Calculated properties

F-43m InP containing 7.3×10²⁰ cm⁻³ of C_P defects (3.7% of P sites), periodic array of neutral dopants, at the undoped r2SCAN+rVV10 lattice, no spin-orbit coupling by r2SCAN (remark: not checked against measurements) => EV − EF (undoped host with the same number of holes in jellium) 0.195 eV
gaseous Ru(CO)2(PMe3), name: dicarbonyl(trimethylphosphine)ruthenium by ωB97M-V without VV10//ωB97X-D3(BJ) (remark: not checked against measurements) => rotationally averaged electronic polarisability in the static limit 21.1 Å^3
gaseous RhF3⁻, doublet, anion of: rhodium trifluoride by B2GP-PLYP-D3(BJ)//ωB97X-D3(BJ) (remark: a ground state's spin is unsure) => quartet-state electronic energy with respect to the doublet state -0.04 eV
isolated neutral As–Cd atom pair, lowest electronic state found by scalar-relativistic r2SCAN => HOMO level at 1.3 Å separation -5.70 eV, HOMO level at 1.4 Å separation -5.53 eV, HOMO level at 1.5 Å separation -5.38 eV, HOMO level at 1.6 Å separation -5.24 eV, HOMO level at 1.8 Å separation -4.97 eV, HOMO level at 2 Å separation -4.72 eV
F_O defect in a-In-Ga-Zn-O with a cation ratio of In:Ga:Zn = 3:2:1, at an O site originally bonded to Ga at 1.88 Å, Zn at 1.98 Å, In at 2.36 Å, In at 2.58 Å by HSE06 (remark: a learned potential made the glass; not checked against measurements; one site in one model; includes a lasting rearrangement of the glass) => (−/+) charge transition level below the CBM -0.60 eV
1T-HfS2 (space group P-3m1), B on Hf's site by r2SCAN+rVV10 => Bader charge of the B atom in charge state +1 1.66 e, Bader charge of the B atom in charge state -1 1.75 e
aqueous conversion of [TiOF3(OH)]²⁻ (square pyramidal, singlet) to [TiF3(OH)3]²⁻ (octahedral, singlet), balanced by liquid water by ωB97M-V/SMD//B3LYP-D4 with 12 explicit outer waters and a learned potential's vibrations (remark: not checked against measurements; unsure by about 10 kJ/mol) => standard ΔG at 25 °C 22.0 kJ/mol
4-layer stack of GaSe in AbbA BccB CaaC AbbA stacking, sites lettered from the bottom, anions in capitals by rev-vdW-DF2 (remark: not checked against measurements) => avg. ESP at layer 2 atoms minus avg. ESP at layer 1 atoms (bottom-up numbering) -12.1 mV, avg. ESP at layer 3 atoms minus avg. ESP at layer 2 atoms (bottom-up numbering) -23.7 mV, avg. ESP at layer 4 atoms minus avg. ESP at layer 3 atoms (bottom-up numbering) -36.6 mV
LuRuB4 (space group No. 55), r2SCAN structure, axes c < a < b by LAK => mean Fermi velocity vF 5.10 ×10⁵ m/s
bismuth-doped TiO2 anatase with interstitial hydrogen (1 Bi in place of Ti and 1 H_int in 8 formula units), lowest arrangement found, stress-free, space group P1 by r2SCAN+rVV10 (remark: not checked against measurements) => smallest lattice constant 3.757 Å, second-longest unit-cell edge 3.758 Å, longest lattice parameter 10.346 Å, volume per formula unit 36.51 Å^3, largest deviation of an atom from its ideal position 0.89 Å
bare monoclinic ZrO2(-111), reaction Hf(NEtMe)4 → Hf(NEtMe)3* + NEtMe* (dissociative adsorption), 1.33 nm² cell by ωB97M-V//r2SCAN+rVV10 (remark: not checked against measurements) => energy of reaction, from isolated reactants to product -3.24 eV, reaction energy at the most stable site found, from separated reactants to product -4.23 eV
a-InGaZnO4 obtained at a quenching rate of 270 K ps⁻¹, Ga atom (with a share of the trapped electrons; neighbours O at 1.89, 1.90, 1.95 and 2.19 Å; nearest metal Zn at 2.60 Å; 3.64 Å from the defect) at an O vacancy holding one H (charge -1; as H on metal; the missing O was bonded to 2 In and 2 Zn; nearest metals Zn at 1.8 Å, In at 2.1 Å, Zn at 2.1 Å, In at 2.4 Å and Ga at 3.3 Å) by LAK ΔSCF on r2SCAN geometries (remark: not checked against measurements; a learned potential made the glass; it may ionize in a larger cell; metals trap two of the electrons, and in HSE06 such forms are almost never as stable as charge +1; without the cell's charged background, about 0.2 eV higher per unit of positive charge) => EB(Ga 2p) − ⟨EB(Ga 2p, defect-free film)⟩ -0.68 eV
hydrogen-terminated silicon (111) with one hydrogen atom on each outermost silicon atom, O atom (in Cl2HMoO2; bonded to Mo) of reacted MoO2Cl2 (split into Cl2MoO (on H and Si) and O (on Si)), coverage 0.87 per nm² by r2SCAN on r2SCAN+rVV10 geometries (remark: other products may be lower; less sure, as electrons probably drifted into a level that the hole pulls down) => atoms-in-molecules (AIM) charge on O with the core vacancy present and its charge counted -0.50 e, increase in the adsorbate's Bader electron population with the core hole (an overestimate of the charge transfer) 0.42
alpha-cristobalite SiO2 (101) surface carrying 4.9 × 10¹⁴ single silanols/cm², band of the bend of CH bonded to two C and Hf (mixed with the C-C stretch of CH bonded to two C and Hf; O-C stretch of CH3 bonded to O; the 2nd highest in wavenumber of 5 such; 6 modes per cell) at the reacting site after the step O-H* + Hf(MeCp)2Me(OMe) → O-Hf(MeCp)2(OMe)* + CH4, 1.6 nm² cell by PBEsol (remark: not checked against measurements; the product may have lower forms; rough, from few k-points) => IR band intensity per simulation cell (sum over both field directions parallel to the surface) 160 km/mol
[Sn(OH)(H2O)3]⁺ cation in water, distorted seesaw, singlet by B3LYP-D4/C-PCM with no outer waters => O-H bond distance (most positive H) 0.973 Å, zero point energy EZP 219.8 kJ/mol, coordination number of the Sn center 4
TiO2 (rutile), (100) film at 0% biaxial strain, space group I212121, the ideal rutile cell's axes, single domain at 0 K and fixed strain by PBEsol (remark: the same calculation in r2SCAN+rVV10 missed its lab check; its symmetry isn't settled; undoped rutile TiO2 comes out much too soft) => mean zero-frequency dielectric permittivity ε(0) 498, total (electronic + ionic) out-of-plane dielectric constant 294, static dielectric tensor component εaa 294, static dielectric constant along b 298, static dielectric constant along c 900